DFT results

Calculations on intermetallic Mn2Pd9Bi [P4/mmm, #123] with r2SCAN yield a magnetisation of 0.61 T and a spin polarisation at Fermi level of -20 %.